According to RPA+ on r2SCAN's orbitals, W migration by the interstitial mechanism in GaN (wurtzite, charge +3, unpaired electrons: 1) (remark: this method missed its lab check) has a barrier height for (0 0 1) in-plane migration of 1.44 eV. According to r2SCAN with HSE06 band edges, As vacancy in zircon-type ScAsO4 [I41/amd] (in the growth that favours it most) has an E_form at the VBM (q = +2) of 1.91 eV, an E_form at the VBM (q = +1) of 3.91 eV, an E_form at the VBM (q = 0) of 6.53 eV, an E_form at the VBM (q = -1) of 9.45 eV and an E_form at the VBM (q = -5) of 22.54 eV. At the r2SCAN+rVV10 level, a neutral vacant tungsten site in ordered W0.25Mo0.75S2 [P-6m2] (tungsten-rich environment) shows an energy of formation with atoms fixed at their unrelaxed positions of 7.04 eV and a variation of the total magnetic moment of 0.0 μ_B. At the r2SCAN with HSE06 band edges level, potassium incorporated on the barium sublattice in Ba2Sc2(B2O5)(BO3)2 [C2/c] (remark: further charges may be stable) shows a trap level Et − Ev (0/-1) of 1.18 eV and a trap depth Ec − Et (0/-1) of 4.14 eV.